DFT results

When YMnCuP2 (space group I-4m2) is calculated with DFT-r2SCAN (remark: not the ground state; doubtful: it relaxed to a cell whose proportions differ from the given one's by over 8%), the DOS within ~0.2 eV of EF is 0.555 states/eV per atom, the degree of spin polarisation around EF is -39.96 % and the maximum site-projected spin moment is 3.482 μ_B.